DFT results

Ag3F7Ti (Cm), on the lattice of Ag3HfF7; r2SCAN; mean distance from the Ti site to its 7 nearest neighbours: 1.958 Å